W2Cu3Zn [No. 123], constrained to the W2Ir3Zn lattice by MVS → density of states within about 0.2 eV of the Fermi level 0.403 states/eV per atom
MoSi2-type Au2Al [I4/mmm] by HSE06 → density of states within about 0.2 eV of the Fermi level 0.197 states/eV per atom, mean Fermi velocity 13.36 10⁵ m/s
AgLaY [No. 63], constrained to the MgLaY lattice by HSE03+SOC → density of states within about 0.2 eV of the Fermi level 1.082 states/eV per atom
TiMoSi3C5 [P3m1] by vdW-DF3-opt2 → density of states within about 0.2 eV of the Fermi level 0.330 states/eV per atom